Computed values

[PBEsol + transition-state theory with r2SCAN vibrations] the Ir adatom on fcc Ir(331), ideal cut (remark: the same calculation in r2SCAN missed its lab check): lg D_defect (D in cm²/s, 300 °C, ⊥ [-110]) = -16.8, log10 of the surface mass-transport diffusion coefficient δD across [-110] in cm³/s at 100 °C = -43.7, log10 of the surface mass-transport diffusion coefficient δD across [-110] in cm³/s at 300 °C = -31.5, log10 of the surface mass-transport diffusion coefficient δD across [-110] in cm³/s at 400 °C = -28.1
[CCSD(T)//ωB97X-D3(BJ)] the gas-phase dissociation GaMe → Ga + CH3 (remark: not checked against measurements): bond dissociation energy (BDE) at 0 K = 2.66 eV